Calculated properties

At the PBEsol level, complex of one Si atom on an Ni site and one Ni vacancy in nickel monosilicide (space group #62) (remark: not checked against measurements) shows a binding energy (positive if they attract) (Ni vacancy and Si on Ni's site) of 0.26 eV.
According to ωB97X-D3(BJ), gaseous MoO2Cl(NEt2)⁻ (doublet, anion of: chloro(diethylamido)dioxomolybdenum) has a N-Mo-O angle of 108 degrees and a O-Mo-O angle of 116 degrees.
According to harmonic transition-state theory on rev-vdW-DF2, *CCN → *C2 + *N on the Al/Sc-terminated Al₃Sc(111) facet (remark: this method missed its lab check on barriers; the surface itself rearranges) has a log10 of the forward rate constant in s⁻¹ (200 °C) of 3.6, a log10 of the forward rate constant in s⁻¹ (300 °C) of 5.2, a log10 of the forward rate constant in s⁻¹ (400 °C) of 6.4 and a log10 of the backward rate constant in s⁻¹ (300 °C, per site at unit coverages) of 1.4.
At the scalar-relativistic LDA level, a single gas-phase pair of neutral C and Ge atoms (lowest-lying state found, measured from the free-atom dissociation limit) (remark: not checked against measurements) shows an interaction energy (0.4 Å apart) of 780.9 eV, an interaction energy (0.45 Å apart) of 551.6 eV, an interaction energy (0.5 Å apart) of 395.5 eV, an interaction energy (0.6 Å apart) of 214.5 eV, an interaction energy (0.7 Å apart) of 123.8 eV and an interaction energy (0.8 Å apart) of 74.17 eV.
At the PBEsol level, Ti at the Σ3 (111)[1-10] symmetric tilt grain boundary in fcc Cu (one solute atom per 0.66 nm²) (remark: only its sign in r2SCAN was checked against measurements) shows a Rice-Wang change in the work of separation per solute atom (negative if embrittling) (solute at its most stable site on either fracture surface) of -0.05 eV.
At the r²SCAN + T-matrix and Boltzmann transport level, antimony substituting for magnesium in B1 magnesium monoxide (defects of charge +3 at 1 × 10²⁰ cm⁻³, no scattering by free electrons or holes) (remark: this method missed its lab check on dopants that give free carriers; the defect's scattering is probably a little low) shows a mean phonon-defect scattering rate (2 THz) of 2.2 ns⁻¹, a mean phonon-defect scattering rate (3 THz) of 16 ns⁻¹, a mean phonon-defect scattering rate (4 THz) of 120 ns⁻¹, a mean phonon-defect scattering rate (6 THz) of 190 ns⁻¹, a mean phonon-defect scattering rate (8 THz) of 150 ns⁻¹ and a mean phonon-defect scattering rate (12 THz) of 230 ns⁻¹.
At the ωB97M-V/C-PCM//B3LYP-D4 level, Si nitride Si-N scission by H₃PO₄ (SiF₃-NHSiH₃ cluster, aqueous phase) (3 extra explicit H2O, [etchant] = 1 M, associative pathway) (remark: this method missed its lab check) shows a Gibbs energy of the reactant complex relative to the separated reactants (25 °C) of 26.6 kJ/mol, a Gibbs energy of the first transition state relative to the separated reactants (Si-O forms, 25 °C) of 34.5 kJ/mol, a Gibbs energy of the first intermediate relative to the separated reactants (adduct, 25 °C) of 20.2 kJ/mol, a Gibbs energy of the second transition state relative to the separated reactants (H transfer, 25 °C) of 28.4 kJ/mol, a Gibbs energy of the second intermediate relative to the separated reactants (adduct, 25 °C) of -13.4 kJ/mol and a Gibbs energy of the third transition state relative to the separated reactants (Si-O forms, 25 °C) of 6.4 kJ/mol.
At the RPBE//r²SCAN+rVV10 level, the reaction OH(surface) + 1/2 Br2(g) → Br(surface) + 1/2 O2(g) + 1/2 H2(g) on hydroxylated monoclinic HfO2(-111), with 2.3 terminal OH and 2.3 bridging OH per nm², after replacing 1.5 OH per nm² by Br (1.31 nm² cell) (remark: not checked against measurements) shows a mean reaction energy (from zero up to this coverage) of 1.49 eV.
According to ωB97M-V/C-PCM//B3LYP-D4 with no outer waters, the aqueous equilibrium [MoO4]²⁻ + C4H6O5 ⇌ [MoO2(C4H3O5)(OH)]²⁻ + H2O (ligand, in any protonation state: L-malate) (remark: not checked against measurements, and ωB97M-V/SMD's mean absolute error on binding constants is 8.1 log units) has a log10 of the equilibrium constant at 25 °C of 15.4.
At the ωB97M-V//r²SCAN+rVV10 level, methoxytrimethylsilane adsorbed on methylated amorphous SiO2 (a model of SiOCH), with 2.8 Si-CH3 and 1.4 OH per nm² (1.45 nm² cell) (remark: not checked against measurements; one patch of a glass that a learned potential made; the slab may have a lower form) shows a molecular adsorption energy (negative if bound) of -0.91 eV.
According to ωB97M-V//ωB97X-D3(BJ), gaseous IrI(CO)3 (name: tricarbonyliodoiridium) has a I 5p share of the orbital emptied by vertical ionization of 76 %, a Ir 5d share of the orbital emptied by vertical ionization of 14 %, a C 2p share of the orbital emptied by vertical ionization of 5 %, a O 2p share of the orbital emptied by vertical ionization of 4 % and a root-mean-square radius of the orbital emptied by vertical ionization of 2.1 Å.
According to r²SCAN + Boltzmann transport with a constant mean free path, Tl₂Li₅ (space group #166) (r²SCAN geometry) (remark: this method missed its lab check) has an apparent carrier density from the size of the mean Hall coefficient at 295 K of 5.87 ×10²² cm⁻³ and a Hall mobility at 295 K per nm of mean free path of 0.837 cm²/(V s).
At the r²SCAN+rVV10//rev-vdW-DF2 level, *MoO(NH)Cl → *MoOCl + *NH on β-Mo₂N(001) (Mo/N-terminated) (remark: this method puts whole depositions too far uphill) shows a reaction energy (each species adsorbed separately) of -0.40 eV.
At the r²SCAN+rVV10 level, the reaction N-H* + N-GaMe2* → (N)2GaMe* + CH4 (later ligand exchange; following N-H* + GaMe3 → N-GaMe2* + CH4; the grafted Ga is bonded to one N and one NH2 of the surface) on GaN(10-10), with one NH2 on each top Ga and one H on each top N (0.99 nm² cell) (remark: other bonds change too) shows a zero-point correction to the reaction energy (to the separated products) of -0.09 eV.
At the optB88-vdW//rev-vdW-DF2 level, SiCl₃CH₃ adsorbed on Si-terminated t-WSi₂(112) (remark: the same calculation in rev-vdW-DF2 missed its lab check) shows an adsorption energy (negative if bound) of -0.54 eV and a formation energy (against CH4(g), SiH4(g), HCl(g) and H2(g)) of -3.00 eV.
At the PBEsol level, Zn and Si co-doped wurtzite GaN (4.17% and 4.17% of cation sites, respectively) (fully relaxed, single Ga₄₄Zn₂Si₂N₄₈ SQS) (remark: not checked against measurements) shows a lattice constant a of 3.174 Å and a lattice constant c of 5.176 Å.
At the transition-state theory on optB88-vdW//r²SCAN+rVV10 level, HfI4 adsorbed on a full inhibitor layer of (dimethylamino)trimethylsilane (bound by SiMe3(NMe2) → SiC5H14N* + ½ H2; 1.9 per nm²) on bare Ru(0001) (1.57 nm² cell, gas at 10 Pa) (remark: not checked against measurements; with estimated vibrations) shows a log10 of the equilibrium fractional coverage by the intact molecule, ignoring reactions (250 °C) of -9.7.
According to r2SCAN, a Zn atom (bonded to 4 O; 3.84 Å from the defect) at an O vacancy (charge +2; the missing O was bonded to 2 In and 1 Zn; nearest metals Zn at 2.0 Å, In at 2.5 Å, In at 2.6 Å, Zn at 2.8 Å and Zn at 3.0 Å) in a-InGaZnO₄ (cooling rate 270 K/ps) (remark: such values missed their lab check; a learned potential made the glass; includes a lasting rearrangement of the glass) has a quadrupole coupling C_Q of ⁶⁷Zn of -27.5 MHz and a field-gradient asymmetry η of 0.50.
At the r²SCAN+rVV10 level, lanthanum- and aluminum-doped Pca2_1 HfO₂ with the two dopants on 3.12% and 3.12% of the cation sites respectively and 1.56% of the O sites vacant for charge compensation (fully relaxed, single Hf₃₀LaAlO₆₃ SQS) (remark: not checked against measurements) shows a lattice constant a of 5.231 Å, a lattice constant b of 5.006 Å and a lattice constant c of 5.062 Å.
According to optB88-vdW//rev-vdW-DF2, the reaction AlH(CH3)2* → Al(CH3)2* + H* on Al-terminated θ-CuAl2(001) precovered with 6.8 CH3 per nm² (1.46 nm² surface supercell) (remark: this method puts whole depositions too far uphill; the surface itself rearranges; the layer rearranges into a higher form than its reference, and a lower one may exist) has a reaction energy (each species adsorbed separately) of 0.31 eV.
According to RPBE//rev-vdW-DF2, the (10-11) surface plane of Al₃Ni₂ (space group #164) (outer planes as cut: Al/Al2/Ni/Ni at depths of 0.0/0.1/1.4/1.5 Å, axes: 4.0 × 4.0 × 4.9 Å) (remark: not checked against measurements) has a work function of 3.60 eV.
At the r2SCAN level, Mg at the Σ11 (113)[1-10] symmetric tilt grain boundary in fcc Ir (one solute atom per 0.86 nm²) (remark: only its sign was checked against measurements) shows a Rice-Wang change in the work of separation per solute atom (negative if embrittling) (solute left where the cleavage finds it) of -0.76 eV and a change in the work of separation per area (solute left where the cleavage finds it) of -0.14 J/m².
According to HSE06, oxygen-vacancy–nitrogen complex near the interface of an amorphous Al₂O₃ film on amorphous InGa₃Zn₂O₈ (at a depth of 0.7 Å in amorphous Al₂O₃ from interface 1) (remark: one site in one model; a lower structure may be missing; not checked against measurements) has a binding energy (positive if bound) relative to a free N atom (Fermi level at the CBM of amorphous InGa3Zn2O8) of 4.66 eV.
At the ωB97X-D3(BJ) level, gaseous CFBr3 (name: tribromofluoromethane) shows a C-F distance of 1.341 Å, a C-Br distance (center to ligand) of 1.921 Å, a Br-C-Br angle of 110 degrees and a Br-C-F angle of 109 degrees.